Computed values

compound  space group  system  method  remark  result
rhombohedral Cd<sub>4</sub>MgSe<sub>2</sub>Te<sub>3</sub>  R3m, #160  at 6 gigapascals  hybrid DFT (HSE06)  -  volume per atom 29.0 A^3/atom
L12 TiPt3  Pm-3m  +2% uniaxial strain along [111]  PET-OMat-S (machine-learned potential)  -  wavenumber of the lowest-lying optical phonon at the Brillouin zone centre (negative if imaginary) 91.50 cm⁻¹
orthorhombic ZrSi<sub>2</sub>C<sub>3</sub>  Imm2, #44  -  GW (G0W0 from r2SCAN)  -  calculated energy band gap 0.84 eV
monoclinic SnCdO<sub>3</sub>  P2<sub>1</sub>/m, #11  uniaxial strain ε = -1.5% along [010]  DFT (r2SCAN)  without LO-TO splitting  highest-frequency Γ mode without LO–TO splitting 683 cm⁻¹
tetragonal Ag<sub>2</sub>BaSiSe<sub>4</sub>  I-42m, #121  -  HISS  -  compression modulus 45 GPa
tetragonal Ni<sub>2</sub>PtPd  P4/mmm, #123  constrained to the FePtNi<sub>2</sub> lattice  hybrid DFT (HSE06)  -  wavenumber of the lowest-lying optical phonon at the Brillouin zone centre (negative if imaginary) 122.3 cm⁻¹
cubic HgMg<sub>3</sub>O<sub>4</sub>  P-43m, #215  -  DD-PBE0  -  calculated lowest direct bandgap 3.170 eV
hexagonal Cu<sub>2</sub>Ta  P6<sub>3</sub>/mmc, #194  -  DFT (PBEsol)  -  formation energy from the elements 0.23 eV atom⁻¹
tetragonal SnTi<sub>2</sub>LaC  P4/mmm, #123  -  PET-OMat-S (machine-learned potential)  -  elastic stiffness constant C<sub>44</sub> 25.11 GPa; Poisson's ratio (Voigt–Reuss–Hill average) 0.284; polycrystalline longitudinal sound velocity 5.039 km/s; isotropic aggregate V<sub>S</sub> 2.769 km/s; Debye temperature derived from elastic moduli 338.7 K
tetragonal Ir<sub>2</sub>RhNb  P4/mmm, #123  -  DFT (PBEsol)  -  Debye temperature derived from elastic moduli 472.9 K
monoclinic ZrSe<sub>2</sub>  C2/m, #12  -  DFT (r2SCAN)  -  volume per atom 26.2 A^3/atom
WZ InP  -  uniaxial strain ε = +1.5% along [1-100]  SCAN+rVV10  -  strain energy per atom 1.189 meV per atom; stress along the uniaxial loading direction (positive for tension) 1.194 GPa
monoclinic Sn<sub>3</sub>ZrTeSe<sub>7</sub>  Pm, #6  -  r2SCAN+rVV10  -  compression modulus 29 GPa
tetragonal AgRh<sub>2</sub>Ti<sub>3</sub>  P4/mmm, #123  -  DFT (r2SCAN)  -  in-plane ρλ product 10.46 10⁻¹⁶ Ω m²; bulk resistivity × MFP, c direction 16.77 10⁻¹⁶ Ω m²
cubic InPdTiLi  F-43m, #216  -  SevenNet-l3i5 (machine-learned potential)  -  G<sub>Hill</sub> 26.87 GPa; E<sub>VRH</sub> 74.12 GPa; elastic stiffness constant C<sub>11</sub> 121.2 GPa; elastic stiffness constant C<sub>12</sub> 92.54 GPa; elastic stiffness constant C<sub>44</sub> 40.94 GPa; Poisson's ratio (Voigt–Reuss–Hill average) 0.379
orthorhombic CdSrBaAs<sub>2</sub>  Cmc2<sub>1</sub>, #36  biaxially strained by -2% in the (001) plane  hybrid DFT (HSE06)  -  cell parameter a 4.454 Å; b 17.27 Å; unit-cell edge length c 7.813 Å; ρ<sub>calc</sub> 5.383 g/cc; mean NN distance 2.895 Å; distance from strontium to the closest atom in its first coordination shell 3.057 Å
rhombohedral Sc<sub>3</sub>S<sub>2</sub>  R-3m, #166  -  LAK  doubtful: it includes the strain energy of another functional's geometry  formation energy from the elements -1.61 eV atom⁻¹
cubic AuIrV<sub>6</sub>  Pm-3, #200  -  DFT (LDA)  -  electronic density of states near the Fermi level (within about 0.2 eV) 1.081 states/eV per atom
tetragonal SnZrHf  P4/nmm, #129  -  HSEsol  -  volume per atom 22.1 A^3/atom
tetragonal CuSrBaO<sub>2</sub>Se  I4/mmm, #139  (001)-plane biaxial strain: +1.5%, cell clamped out of plane  PET-MAD-S 1.6 (machine-learned potential)  -  strain energy per atom 5.765 meV per atom; mean in-plane stress (negative in compression) 3.144 GPa
ZnGa6SnN8  P-42m  -  DFT (r2SCAN)  -  ρ<sub>calc</sub> 6.227 g/cc; mean NN distance 1.942 Å; cell parameter a 4.579 Å; unit-cell edge length c 9.088 Å; ⟨d⟩ from the Ga site to its 4 NNs 1.959 Å
trigonal Mg<sub>5</sub>CaSb<sub>4</sub>  P-3m1, #164  -  DFT (PBEsol)  -  formation energy from the elements -0.54 eV atom⁻¹
BaSrAg2Se3  Cm  -  HISS+SOC  doubtful: it includes the strain energy of another functional's geometry  mixing energy relative to Ba<sub>2</sub>Ag<sub>2</sub>Se<sub>3</sub> and Sr<sub>2</sub>Ag<sub>2</sub>Se<sub>3</sub> in the C2/m structure 8.064 meV per atom
tetragonal Ga<sub>5</sub>FeHf  P4/mmm, #123  uniaxial strain ε = -1.2% along [100]  DFT (r2SCAN)  -  electronic density of states near the Fermi level (within about 0.2 eV) 0.332 states/eV per atom; strain energy per atom 1.397 meV per atom; stress along the uniaxial loading direction (positive for tension) -2.457 GPa